DFT (PBEsol) run on K2AuAgO4 [Amm2] finished: cell volume per atom = 19.0 A^3/atom
r2SCAN+SOC run on Mg2Ir3Sb [P-3m1] (remark: doubtful: it includes the strain energy of another functional's geometry) finished: enthalpy of formation = -0.32 eV per atom
r2SCAN+rVV10 run on WTe2 [Pmn21], ultrathin sheet, 1-layer slab finished: D(E) averaged from about 0.2 eV below to about 0.2 eV above EF = 0.133 states/eV per atom
SCAN+rVV10 run on NaCrSe2 [P-3m1], Ni substituting for Cr, 1 in 9 (remark: doubtful: it includes the strain energy of another functional's geometry) finished: ΔE_sub = 1.90 eV
AK13 run on AlN [Fm-3m], Cr substituting for Al, 1 in 27 finished: total magnetic moment per cell = 3 μB, largest single-site spin moment (m_max) = 2.866 μB
r2SCAN+rVV10 run on Fe3Co2NiGe3 [Amm2] finished: D(E) averaged from about 0.4 eV below to about 0.4 eV above EF = 0.659 states/eV per atom, spin polarisation near the Fermi level = -54.00 %, largest single-site spin moment (m_max) = 2.746 μB
r2SCAN+D3(BJ) run on InAl3Ga2Te3Se3 [Cm] finished: ρ = 4.545 g/cm3, mean nearest-neighbor separation = 2.515 Å, lattice parameter a = 17.29 Å, unit-cell edge length b = 3.975 Å, cell length c = 10.54 Å, interaxial angle β in the conventional cell = 105.5 °
HISS run on H2Cd2O3 [P-3m1], ultrathin sheet, 1-layer slab finished: VBM depth below vacuum = 5.10 eV